Simulation summary

[ωB97M-V/SMD//B3LYP-D4 with 12 explicit outer waters] [Ce(OH)4(H2O)2](aq), singlet state, octahedral geometry: average total IAO charge on the outer-sphere water molecules = 0.01 e
[ωB97M-V/SMD//B3LYP-D4 with 12 explicit outer waters] [SeO3]²⁻(aq), singlet, trigonal-pyramidal structure: average total IAO charge on the outer-sphere water molecules = -0.74 e
[ωB97M-V/SMD//B3LYP-D4 with 12 explicit outer waters] aqueous-phase [Si(OH)3(H2O)2]+, TBPY-5 geometry, singlet spin state: average total IAO charge on the outer-sphere water molecules = 0.48 e
[ωB97M-V/SMD//B3LYP-D4 with 12 explicit outer waters] aqueous [Mn(H2O)6]³⁺, octahedral, quintet: average total IAO charge on the outer-sphere water molecules = 1.02 e
[ωB97M-V/SMD//B3LYP-D4 with 12 explicit outer waters] aqueous C6H5O7³⁻, singlet, protonated at alcohol O; ligand, in any protonation state: citrate: average total IAO charge on the outer-sphere water molecules = -0.86 e
[ωB97M-V/SMD//B3LYP-D4 with 12 explicit outer waters] aqueous P2O7⁴⁻, singlet; ligand, in any protonation state: pyrophosphate: average total IAO charge on the outer-sphere water molecules = -1.11 e
[ωB97M-V/SMD//B3LYP-D4 with 12 explicit outer waters] [Ni(OH)2(H2O)4](aq), oct., spin mult. 3: average total IAO charge on the outer-sphere water molecules = -0.16 e
[ωB97M-V/SMD//B3LYP-D4 with 12 explicit outer waters] [Ag(OH)2]⁻(aq), singlet with a linear ligand arrangement: average total IAO charge on the outer-sphere water molecules = -0.43 e
[ωB97M-V/SMD//B3LYP-D4 with 12 explicit outer waters] aqueous C2H6O2, singlet, protonated at alcohol O ×2; ligand, in any protonation state: ethylene glycol: average total IAO charge on the outer-sphere water molecules = -0.04 e
[ωB97M-V/SMD//B3LYP-D4 with 12 explicit outer waters] aqueous C6H6O3, singlet, protonated at phenolic O; ligand, in any protonation state: maltolate: average total IAO charge on the outer-sphere water molecules = -0.09 e
[ωB97M-V/SMD//B3LYP-D4 with 12 explicit outer waters] C5H10NO4⁺ in water, singlet, protonated at amine N and carboxyl O ×2; ligand, in any protonation state: L-glutamate: average total IAO charge on the outer-sphere water molecules = 0.24 e
[ωB97M-V/SMD//B3LYP-D4 with 12 explicit outer waters] [MnO2(OH)2](aq), tetrahedral, doublet: average total IAO charge on the outer-sphere water molecules = 0.20 e
[ωB97M-V/SMD//B3LYP-D4 with 12 explicit outer waters] C10H8N2 in water, singlet; ligand, in any protonation state: 2,2′-bipyridine: average total IAO charge on the outer-sphere water molecules = -0.20 e
[ωB97M-V/SMD//B3LYP-D4 with 12 explicit outer waters] C2H2O3²⁻ in aqueous solution, singlet; ligand, in any protonation state: glycolate: average total IAO charge on the outer-sphere water molecules = -0.74 e
[ωB97M-V/SMD//B3LYP-D4 with 12 explicit outer waters] aqueous [Pt(OH)2(H2O)4]²⁺ ion, singlet state, octahedral geometry: average total IAO charge on the outer-sphere water molecules = 0.73 e
[ωB97M-V/SMD//B3LYP-D4 with 12 explicit outer waters] [Rh(OH)3(H2O)3](aq), singlet state, octahedral geometry: average total IAO charge on the outer-sphere water molecules = -0.13 e
[ωB97M-V/SMD//B3LYP-D4 with 12 explicit outer waters] aqueous [NbO2(OH)3]²⁻, trigonal bipyramidal, singlet: average total IAO charge on the outer-sphere water molecules = -0.69 e
[ωB97M-V/SMD//B3LYP-D4 with 12 explicit outer waters] C5H8O2 in water, singlet, protonated at C; ligand, in any protonation state: acetylacetonate: average total IAO charge on the outer-sphere water molecules = -0.18 e
[ωB97M-V/SMD//B3LYP-D4 with 12 explicit outer waters] [Ga(OH)3(H2O)2](aq), TBPY-5 geometry, singlet spin state: average total IAO charge on the outer-sphere water molecules = -0.07 e
[ωB97M-V/SMD//B3LYP-D4 with 12 explicit outer waters] C3H3N2⁻ in water, singlet; ligand, in any protonation state: imidazole: average total IAO charge on the outer-sphere water molecules = -0.36 e
[ωB97M-V/SMD//B3LYP-D4 with 12 explicit outer waters] aqueous C4H4O5²⁻, singlet, protonated at alcohol O; ligand, in any protonation state: L-malate: average total IAO charge on the outer-sphere water molecules = -0.63 e
[ωB97M-V/SMD//B3LYP-D4 with 12 explicit outer waters] aqueous-phase [V(OH)(H2O)5]+, octahedral structure, 2S + 1 = 4: average total IAO charge on the outer-sphere water molecules = 0.18 e
[ωB97M-V/SMD//B3LYP-D4 with 12 explicit outer waters] aqueous C2H5O7P2³⁻, singlet, closed by a hydrogen bond from an acidic OH to another of its oxygens, protonated at alcohol O and phosphoryl O; ligand, in any protonation state: 1-hydroxyethane-1,1-diphosphonate: average total IAO charge on the outer-sphere water molecules = -0.88 e
[ωB97M-V/SMD//B3LYP-D4 with 12 explicit outer waters] C6H5NO2 in water, singlet, protonated at ring N; ligand, in any protonation state: picolinate: average total IAO charge on the outer-sphere water molecules = -0.13 e
[ωB97M-V/SMD//B3LYP-D4 with 12 explicit outer waters] C2H3N4⁻ in water, singlet; ligand, in any protonation state: 3-amino-1,2,4-triazole: average total IAO charge on the outer-sphere water molecules = -0.43 e
[ωB97M-V/SMD//B3LYP-D4 with 12 explicit outer waters] C2H3O2⁻ in water, singlet; ligand, in any protonation state: acetate: average total IAO charge on the outer-sphere water molecules = -0.39 e
[ωB97M-V/SMD//B3LYP-D4 with 12 explicit outer waters] C4H4O6²⁻ in aqueous solution, singlet, protonated at alcohol O ×2; ligand, in any protonation state: L-tartrate: average total IAO charge on the outer-sphere water molecules = -0.60 e
[ωB97M-V/SMD//B3LYP-D4 with 12 explicit outer waters] [TaO(OH)5]²⁻(aq), singlet state, octahedral geometry: average total IAO charge on the outer-sphere water molecules = -0.68 e
[ωB97M-V/SMD//B3LYP-D4 with 12 explicit outer waters] [Ir(H2O)6]³⁺(aq), singlet state, octahedral geometry: average total IAO charge on the outer-sphere water molecules = 0.99 e
[ωB97M-V/SMD//B3LYP-D4 with 12 explicit outer waters] C7H5N2⁻ in water, singlet; ligand, in any protonation state: benzimidazole: average total IAO charge on the outer-sphere water molecules = -0.35 e
[ωB97M-V/SMD//B3LYP-D4 with 12 explicit outer waters] aqueous [Sr(H2O)9]²⁺ ion, tricapped trigonal prismatic, singlet: average total IAO charge on the outer-sphere water molecules = 0.40 e
[ωB97M-V/SMD//B3LYP-D4 with 12 explicit outer waters] [RuO3(OH)2]²⁻(aq), trigonal bipyramidal, triplet: average total IAO charge on the outer-sphere water molecules = -0.64 e